## ZrO₂ in the monoclinic P21/c phase with Ce on 6.25% of cation sites, the dopants occupying adjacent cation planes in turn, planes perpendicular to the polar-phase b axis, Zr₃₀Ce₂O₆₄ supercell, cell shape and volume relaxed to zero stress
DFT-LDA results
shortest edge of the pseudocubic cell: 5.113 Å
middle edge of the pseudocubic cell: 5.202 Å
longest edge of the pseudocubic cell: 5.253 Å

## underdense amorphous InGaZnO₄ of density 4.75 g/cm³, Zn atom (bonded to 3 O; 3.82 Å from the defect) at interstitial H (charge -1; as H on metal; nearest metals Ga at 1.6 Å, In at 2.2 Å, Zn at 3.5 Å, Zn at 3.8 Å and In at 4.0 Å)
LAK on r²SCAN geometries results
remark: such values missed their lab check; a learned potential made the glass; usually not the lowest form at this charge
quadrupole coupling C_Q of ⁶⁷Zn: 52.1 MHz

## B2 PdAl [Pm-3m]
r²SCAN results
remark: not checked against measurements
ballistic conductance per area (across the (001) plane): 0.905 ×10¹⁵ S/m²
ballistic conductance per area (across the (110) plane): 0.921 ×10¹⁵ S/m²
ballistic conductance per area (across the (111) plane): 0.955 ×10¹⁵ S/m²
ballistic conductance per area (mean over all planes): 0.924 ×10¹⁵ S/m²

## clean Ru(0001) surface, Si atom (in H3NSi3; bonded to H and N, and to 2 Ru of the surface; one of 2 alike) of reacted trisilylamine (split into H6NSi3 (on Ru) and 3 × H (on Ru)), adsorption density 0.99 nm⁻²
PBEsol ΔSCF on r²SCAN+rVV10 geometries results
remark: its lab check passed, but had no case like this; other products may be lower
core-level Si 2p3/2 binding energy (from the Fermi level, calibrated to one measured line): 100.01 eV

## phenol adsorbed on amorphous SiO2 with 4.1 OH per nm², molecular adsorption, coverage 0.69 nm⁻²
r²SCAN+rVV10 results
remark: one small patch, and a learned potential made the glass; the surface is metastable, as it has a lower form
shortest hydrogen bond (O-H···O, from the surface's H to the acceptor): 1.65 Å
largest change in O-H bond length on adsorption: 0.014 Å
largest change in C-O bond length on adsorption: 0.013 Å

## baddeleyite-type HfO₂, carbon-for-oxygen substitution complexed with a scandium-for-hafnium substitution (C_O–Sc_Hf), charge +2, at a 3-fold site of O, C1 symmetry, local vibrational mode: the 2nd highest of 2, mainly a stretch of O-C
r²SCAN results
remark: its lab check passed, but had no case like this; may lie within the host's longitudinal optical band
isotope shift of the harmonic wavenumber (¹³C in place of ¹²C at the defect's C): -19.3 cm-1
isotope shift of the harmonic wavenumber (¹⁸O in place of ¹⁶O at an O 1.44 Å from the defect's C): -13.0 cm-1

## clean NiAl(110), surface Al atom (bonded to 6 Ni and 4 Al, and to W of the adsorbate; 0.1 Å above the adsorbate-free surface's top heavy atom) beside reacted W(CO)6 (split into C5O5W (on Al and Ni) and CO (on Ni)), adsorption density 1.08 nm⁻²
r²SCAN+rVV10 results
remark: other products may be lower
shortest bond length Al-Ni: 2.45 Å
longest bond length Al-Ni: 2.58 Å
shortest bond length Al-Al: 2.85 Å
longest bond length Al-Al: 2.97 Å
bond length Al-W (to the adsorbate): 2.83 Å

## gas-phase protolysis Ru(EtCp)(dmpd) + N2H4 → Ru(NH2NH)(EtCp) + Hdmpd, Hdmpd: 2,4-dimethyl-1,3-pentadiene, dmpd: 2,4-dimethylpentadienyl
ωB97X-D3(BJ) results
reaction entropy at 298 K and 1 bar: 63.6 J/(mol K)
zero-point contribution to the reaction enthalpy: -7.3 kJ/mol